Q: What does r2SCAN give for orthorhombic BeC2Y (Pbam)?
A: The calculated band gap is 0.0 eV.

Q: What does r2SCAN give for YbGaAl (P63/mmc)?
A: The shear modulus is 53 GPa and the modulus of elasticity in tension is 123 GPa.

Q: What does r2SCAN+U give for orthorhombic Br7Cs3V2 (Cmmm)?
A: The volume per atom is 36 Å³ per atom.

Task: estimate the r2SCANh result for rhombohedral La2NaO6Ta (R3).
Answer: calculated band gap 5.7 eV